Crystal	System	Functional	Remark	Reactive adsorption energy from the gas (negative if exothermic) [eV]
HCOOH adsorbed on bare bixbyite In2O3(111)	coverage 0.56 per nm², reacted: split into CHO2 (on In) and H (on O), 1 O-H bond opened	HSE06-D3//r2SCAN+rVV10	other products may be lower	-2.65